First-principles data

| formula | space group | method | result |
|---|---|---|---|
| NiSn intermetallic | P6_3/mmc | r²SCAN | nickel 3d occupation number per atom 8.9; EF-referenced center of mass of the occupied Ni 3d partial DOS -2.01 eV; tin 5s occupation number per atom 1.5; EF-referenced center of mass of the occupied Sn 5s partial DOS -7.44 eV; tin 5p occupation number per atom 2.7; EF-referenced center of mass of the occupied Sn 5p partial DOS -3.36 eV |
| Ca12PtZn6 | Im-3 | r²SCAN | platinum 5d occupation number per atom 9.5; EF-referenced center of mass of the occupied Pt 5d partial DOS -2.43 eV; zinc 3d occupation number per atom 10; EF-referenced center of mass of the occupied Zn 3d partial DOS -7.38 eV |